Relaxed structures from a DFT study of the gas-phase protolysis Sc(N(CH3)2)3 + HI → Sc(N(CH3)2)2I + HN(CH3)2

They can include metastable forms and fragments. Learned potentials proposed many of the starting structures.

A free molecule (4 C, 12 H, 1 I, 2 N and 1 Sc atoms, singlet), relaxed in ωB97X-D3(BJ):
20
pbc="F F F"
Sc -0.827 -0.397 0.576
C 1.24 -1.239 -1.592
H 0.95 -1.593 -2.601
H 1.398 -0.151 -1.657
H 2.215 -1.706 -1.347
N 0.228 -1.555 -0.605
C -0.033 -2.985 -0.524
H -0.386 -3.394 -1.491
H 0.873 -3.551 -0.233
H -0.814 -3.198 0.227
C -1.246 2.359 1.432
H -1.662 3.168 0.8
H -2.098 1.778 1.83
H -0.742 2.836 2.295
N -0.34 1.5 0.683
C 0.795 2.23 0.157
H 0.484 3.023 -0.55
H 1.375 2.719 0.965
H 1.481 1.554 -0.377
I -2.89 -1.399 2.011

The products' complex (6 C, 19 H, 1 I, 3 N and 1 Sc atoms, singlet), relaxed in ωB97X-D3(BJ):
30
pbc="F F F"
Sc -0.078 -0.303 1.009
C 0.978 -2.931 0.049
H 0.215 -3.202 0.801
H 0.685 -3.409 -0.91
H 1.93 -3.4 0.367
N 1.088 -1.491 -0.068
C 2.076 -1.088 -1.043
H 3.095 -1.439 -0.783
H 2.118 0.012 -1.123
H 1.848 -1.484 -2.056
C -2.277 -1.278 -0.952
H -1.449 -1.81 -1.441
H -2.618 -1.873 -0.093
H -3.106 -1.16 -1.671
N -1.781 0.024 -0.473
C -1.326 0.89 -1.573
H -0.456 0.421 -2.054
H -2.114 1.038 -2.332
H -1.013 1.862 -1.168
C 1.821 2.228 0.949
H 1.701 3.043 0.205
H 2.566 1.52 0.552
H 2.256 2.686 1.86
N 0.576 1.552 1.227
C -0.421 2.434 1.8
H -0.083 2.898 2.748
H -0.703 3.261 1.113
H -1.346 1.875 2.045
I -1.651 -1.364 2.981
H -2.532 0.489 0.031

The reactants' complex (6 C, 19 H, 1 I, 3 N and 1 Sc atoms, singlet), relaxed in ωB97X-D3(BJ):
30
pbc="F F F"
Sc -0.007 -0.134 -0.022
C 3.058 0.391 -0.289
H 3.573 1.251 0.187
H 3.822 -0.405 -0.424
H 2.736 0.717 -1.291
N 1.926 -0.061 0.488
C 2.313 -0.472 1.821
H 3.057 -1.296 1.809
H 2.756 0.357 2.412
H 1.439 -0.843 2.387
C -1.451 1.029 -2.606
H -1.015 1.835 -3.23
H -2.12 1.51 -1.874
H -2.082 0.409 -3.277
N -0.437 0.253 -1.934
C 0.485 -0.37 -2.862
H 1.049 0.369 -3.47
H 1.237 -0.977 -2.32
H -0.027 -1.053 -3.571
C -1.299 0.577 2.788
H -1.872 -0.126 3.43
H -1.673 1.595 3.016
H -0.245 0.537 3.108
N -1.417 0.258 1.382
C -2.791 0.342 0.923
H -3.21 1.364 1.024
H -2.863 0.062 -0.144
H -3.466 -0.34 1.482
I -1.017 -2.713 0.879
H -0.456 -4.066 0.179
